DFT results

Q: What does r²SCAN give for N on O's site in amorphous In-Ga-Zn oxide (In:Ga:Zn = 5:1:6) (at an O site originally bonded to Zn at 1.97 Å, In at 2.05 Å, In at 2.12 Å, Zn at 2.33 Å, Fermi level at the conduction band minimum, against ½N2 and ½O2) (remark: a learned potential made the glass; not checked against measurements, and a related check on crystals missed; one site in one model)?
A: The formation energy in charge state +1 is 4.99 eV and the formation energy in charge state -1 is 4.12 eV.